Computed values

compound & symmetry & theory & formation energy [eV/atom] \\
\hline
Li4Cr3F12 & Pnnn & r²SCAN+U & -3.0 \\
rhombohedral AlLuF6 & R-3 & r²SCAN0 & -4.2 \\